| crystal | symmetry | theory | result |
|---|---|---|---|
| VCrO3 | R3c | r2SCAN+U | crystal density 5.05 g/cc; formation energy ΔEcp relative to the most competing phases 8 meV/atom |
| Be2Zn3S5 | Cm | r2SCAN meta-GGA | enthalpy of formation -1.05 eV per atom |
| Hf2CN2F6 | I222 | r2SCANh | high-frequency dielectric constant ε∞ 3.22; lowest optical phonon frequency at Γ 118 cm-1; highest Γ-point phonon frequency including LO–TO splitting 2250 cm-1 |
| Hg2S2O7 | C2 | r2SCAN+D4 | enthalpy of formation -1.11 eV per atom |
| low-temperature tetragonal (LTT) NiNd2O4 | - | r2SCAN+U | crystal density 7.41 g/cc; formation energy ΔEcp relative to the most competing phases 26 meV/atom |
| Al4ZnON4 | P6_3mc | GW (G₀W₀@r2SCAN) | calculated energy band gap 5.27 eV |
| W4Sn9Se4S19 | P3 | HSE06 with spin-orbit coupling | offset of the smallest direct gap above the band gap from the HSE06 hybrid functional with spin-orbit interaction 0.46 eV |
| NbUO5 | P2_1/c | r2SCAN meta-GGA | V/N 15.9 Å^3/atom |